Simulation summary

| formula | system | functional | remark | result |
|---|---|---|---|---|
| two-layer stack of HfSe2 over GaSe in parallel orientation with interlayer slip from AbbA BcA to AbbA CaB | sites labeled bottom to top, uppercase for anions and lowercase for cations, strained to the same lattice parameter | DFT-LDA | not checked against measurements | lattice parameter a 3.691 Å; electrostatic potential step change (top − bottom, in vacuum) 136.6 mV; switchable 2D polarization (half the absolute change in out-of-plane dipole moment per unit area) 0.605 pC/m; sliding barrier (out of AbbA BcA stacking) 26.02 meV per unit cell; sliding barrier per area (out of AbbA BcA stacking) 2.205 meV/Å²; sliding barrier (out of AbbA CaB stacking) 4.90 meV per unit cell |
| 5-layer stack of MoS2 in AbA CaC AbA CaC AcA stacking | bottom-up stacking notation, uppercase anions | optB86b-vdW | not checked against measurements | in-plane lattice parameter a constrained to the monolayer value 3.161 Å; interlayer adhesion energy per interface 25.25 meV/Å^2; out-of-plane potential difference (top minus bottom, in vacuum) 59.3 mV; OOP 2D polarization (positive when pointing up) 0.525 pC/m |
| stack of two antiparallel SnS2 monolayers slipping from the AbC AcB to the AbC BaC stacking sequence | compressive normal stress of 8 GPa across the layers, letters run bottom to top, capital letters denote anions | r²SCAN+rVV10 | not checked against measurements | in-plane lattice parameter a constrained to the monolayer value 3.655 Å; electrostatic potential step change (top − bottom, in vacuum) -156.9 mV; switchable 2D polarization (half the absolute change in out-of-plane dipole moment per unit area) 0.695 pC/m; energy barrier for interlayer sliding 84.48 meV per unit cell; E_barrier/A for interlayer sliding 7.301 meV/Å^2; maximum shear stress along the interlayer sliding path 1718 MPa |
| a parallel bilayer of InSe sliding from AbbA BccB to AbbA CaaC stacking | at +4% biaxial strain, sites lettered from the bottom, anions in capitals | optB86b-vdW | not checked against measurements | strained lattice constant a (fixed at the isolated layer's value at this strain) 4.183 Å; electrostatic potential step change (top − bottom, in vacuum) -43.2 mV; switchable 2D polarization (half the absolute change in out-of-plane dipole moment per unit area) 0.191 pC/m; C11 (2D, monolayer) 40.0 N/m; C12 (2D, monolayer) 7.4 N/m |
| 5-layer-thick WS2 nanosheet stacked in the order AbA, CaC, AbA, CaC, AbA | bottom-up stacking notation, uppercase anions | DFT-LDA | not checked against measurements | in-plane lattice parameter a constrained to the monolayer value 3.131 Å; out-of-plane potential difference (top minus bottom, in vacuum) 0.0 mV; OOP 2D polarization (positive when pointing up) 0.000 pC/m |
| R-stacked bilayer H-MoTe2 along the AbA BcB → AbA CaC sliding path | biaxial strain ε = -4%, site order: bottom to top, uppercase = anion | r²SCAN+rVV10 | not checked against measurements | strained lattice constant a (fixed at the isolated layer's value at this strain) 3.395 Å; electrostatic potential step change (top − bottom, in vacuum) 63.2 mV; switchable 2D polarization (half the absolute change in out-of-plane dipole moment per unit area) 0.280 pC/m; binding energy between the layers 22.08 meV/Å^2; energy barrier for interlayer sliding 14.79 meV per unit cell; E_barrier/A for interlayer sliding 1.482 meV/Å^2 |
| stack of two antiparallel ZrSe2 monolayers slipping from the AbC AcB to the AbC BaC stacking sequence | biaxial strain ε = -4%, site order: bottom to top, uppercase = anion | r²SCAN+rVV10 | not checked against measurements | strained lattice constant a (fixed at the isolated layer's value at this strain) 3.640 Å; electrostatic potential step change (top − bottom, in vacuum) -179.8 mV; switchable 2D polarization (half the absolute change in out-of-plane dipole moment per unit area) 0.796 pC/m; binding energy between the layers 18.42 meV/Å^2; energy barrier for interlayer sliding 12.15 meV per unit cell; E_barrier/A for interlayer sliding 1.059 meV/Å^2 |
| trilayer slab of one MoS2 layer beneath two WS2 layers with atomic planes in the sequence AbA BaB AbA | sites labeled bottom to top, uppercase for anions and lowercase for cations, strained to the same lattice parameter | optB86b-vdW | not checked against measurements | lattice parameter a 3.166 Å; interlayer adhesion energy per interface 25.27 meV/Å^2; out-of-plane potential difference (top minus bottom, in vacuum) 34.2 mV; OOP 2D polarization (positive when pointing up) 0.303 pC/m |
| 5-layer stack of BN in Ab Ca Bc Cb Ba stacking | bottom-up stacking notation, uppercase anions | r²SCAN+rVV10 | - | in-plane lattice parameter a constrained to the monolayer value 2.498 Å |
| bilayer α-In2Se3 (tetrahedral sides facing away from each other) sliding from AbBcA BaCcB to AbBcA CbAaC stacking | biaxial strain ε = +2%, site order: bottom to top, uppercase = anion | optB86b-vdW | not checked against measurements | strained lattice constant a (fixed at the isolated layer's value at this strain) 4.128 Å; electrostatic potential step change (top − bottom, in vacuum) -63.4 mV; switchable 2D polarization (half the absolute change in out-of-plane dipole moment per unit area) 0.281 pC/m; C11 (2D, monolayer) 58.5 N/m; C12 (2D, monolayer) 22.1 N/m |
| a bilayer of WSSe (Se-W-S from the bottom) on MoSSe (Se-Mo-S from the bottom) sliding from AbA BaB to AbA CbC stacking | sites lettered from the bottom, anions in capitals, strained to a common lattice | optB86b-vdW | not checked against measurements | lattice parameter a 3.229 Å; electrostatic potential step change (top − bottom, in vacuum) 16.1 mV; switchable 2D polarization (half the absolute change in out-of-plane dipole moment per unit area) 0.071 pC/m |
| stack of two antiparallel SnSe2 monolayers slipping from the AbC AcB to the AbC BaC stacking sequence | compressive normal stress of 4 GPa across the layers, letters run bottom to top, capital letters denote anions | r²SCAN+rVV10 | not checked against measurements | in-plane lattice parameter a constrained to the monolayer value 3.816 Å; electrostatic potential step change (top − bottom, in vacuum) -100.5 mV; switchable 2D polarization (half the absolute change in out-of-plane dipole moment per unit area) 0.445 pC/m; energy barrier for interlayer sliding 61.06 meV per unit cell; E_barrier/A for interlayer sliding 4.843 meV/Å^2; maximum shear stress along the interlayer sliding path 1089 MPa |